First-principles data

InGaS2, sheet, two layers, turned 180°, S over a hollow
functional: HSE06@PBE
calculated band gap: 2.19 eV

ordered Si0.5Ge0.5 (Pmma), SL with (m, n) = (1, 1)
functional: PBE
remark: doubtful: so small a gap may close between the k-points
calculated band gap: 0.08 eV
observed: Si0.5Ge0.5 (alloy, amorphous): optical gap = 1.45 eV (film, hydrogenated a-Si,Ge:H, about 50 at.% Ge, glow discharge, Tauc plot)